Formula & Case & Method & Remark & Result \\
\hline
Q³ α-cristobalite SiO$_2$(101) surface (4.9 SiOH nm⁻²) & band of the Si-O stretch of OH bonded to Si (the higher in wavenumber of 2 such; one mode per cell) at the reacting site after the step O-H* + Hf(MeCp)2Me(OMe) → O-Hf(MeCp)Me(OMe)* + MeCpH, 1.6 nm² per periodic cell & rev-vdW-DF2 & the product may have lower forms & mean length of the stretching bonds 1.628 Å \\
β-Si3N4(0001) with 6.0 NH2 and 6.0 NH per nm² & band of the antisymmetric N-H stretch of weakly hydrogen-bonded NH2 bonded to Si (2 modes per cell) at the reacting site after the step N-MoF5* + NH3 → N-MoF4(NH2)* + HF (earlier: MoF6 binds at N-H and loses F as HF; one surface proton had also moved), 1.5 nm² cell & PBEsol & the product may have lower forms & mean length of the stretching bonds 1.022 Å \\
Si(100)-(2×1), with one NH2 and one H on each dimer, and every NH2 on the same side of the row & band of the N-C stretch of CH3 bonded to N (mixed with the C-C stretch of CH3 bonded to C; N-C stretch of CH2 bonded to C and N; 2 modes per cell) at the reacting site after the step N-H* + Hf(NEtMe)4 → N-Hf(NEtMe)3* + HNEtMe, 1.2 nm² cell & rev-vdW-DF2 & the product may have lower forms & mean length of the stretching bonds 1.455 Å \\
amorphous InGaZnO$_4$ surface with 6.9 OH groups per nm² & band of the antisymmetric C-H stretch of CH3 bonded to C (4 modes per cell) at the reacting site after the step O-AlMe(OiPr)* + H2O → O-Al(OH)(OiPr)* + CH4 (earlier: AlMe2(OiPr) monomer binds at O-H and loses Me as CH4), 1.2 nm² per periodic cell & r²SCAN+rVV10 & one small patch, and a learned potential made the glass; the product may have lower forms & mean length of the stretching bonds 1.094 Å; Cartesian force constant between the bond's two atoms (along the bond) 29.7 eV/Å² \\